Calculated properties

AlCoRhMn (space group No. 111) / DFT-r2SCAN / magnetic moment: 1.13 μB per atom
Sb2Au2Sn (space group No. 156) / SCAN / density of states within about 0.2 eV of the Fermi energy: 0.464 states/eV per atom
Mo3WSe8 (space group No. 187) / HSE06+D3 / volume: 20.2 Å³/atom
Ge2HgS2Te (space group No. 164), at 3 GPa / DFT-PBEsol / computed band gap: 0.00 eV
IrFe3 (space group No. 123) / PET-OMat-S (machine-learned potential) / formation energy from the elements: -0.03 eV atom⁻¹
CsRbAgBi (space group P21/m) / optB88-vdW / volume: 40.9 Å³/atom
CrCo2S4 (space group No. 121) / TM (remark: doubtful: it includes the strain energy of another functional's geometry) / formation energy from the elements: -0.45 eV atom⁻¹
In2Bi6N (space group No. 225) / PBEsol+SOC (remark: doubtful) / density of states within about 0.2 eV of the Fermi energy: 0.565 states/eV per atom
TlAgNa2F6 (space group No. 146), at 2.5 GPa / DFT-HSE06 (remark: doubtful) / orientationally averaged effective hole mass (harmonic average): 6.864 m_0
chalcostibite copper antimony disulfide, -3.6% uniaxial strain along [010], other dimensions held / DFT-r2SCAN / E_strained − E_unstrained: 9.910 meV per atom / uniaxial stress σ (positive in tension): -4.191 GPa
CuSi2 (space group No. 225) / DFT-HSE06 (remark: doubtful: it includes the strain energy of another functional's geometry) / formation energy from the elements: 0.32 eV atom⁻¹
BiSb3Te6 (space group No. 15) / DFT-PBEsol / unit cell dimension a: 7.542 angstrom / b-axis lattice constant: 22.41 angstrom / unit-cell parameter c: 7.790 angstrom / D_calc: 7.152 g cm⁻³ / average nearest-neighbour interatomic distance: 3.079 angstrom / β (conventional cell): 109.0 °
PbAlFe (space group No. 107) / DFT-PBEsol (remark: doubtful: two programs disagree under PBEsol) / incompressibility: 34 GPa
SrPbGe2O6 (space group Fm-3m), -1.5% uniaxial strain along [111] / DFT (LDA) / E_strained − E_unstrained: 2.969 meV per atom / uniaxial stress σ (positive in tension): -5.768 GPa
MgTe (magnesium telluride) (space group No. 136), +0.5% uniaxial strain along [100] / DFT-r2SCAN / median of the optical transition energies: 5.651 eV / E_strained − E_unstrained: -0.040 meV per atom / uniaxial stress σ (positive in tension): 0.017 GPa
TlAlPo2 (space group I4/mcm), +1.5% biaxial strain in the (001) plane / DFT-PBEsol / median of the optical transition energies: 2.710 eV / E_strained − E_unstrained: 1.839 meV per atom / average in-plane normal stress (+ tensile, − compressive): 0.643 GPa